Computed values

compound & symmetry & case & method & result \\
\hline
Hf2Ta3As4 & Cm & - & PBEsol & cell volume per atom 19.1 Å3/atom \\
triclinic C5H5NTe3 & P-1 & ε_biax = -1.2% in the (001) plane & r2SCAN+D3(BJ) & E_strain 0.366 meV atom⁻¹; ⟨σ∥⟩ (tension positive) -0.207 GPa \\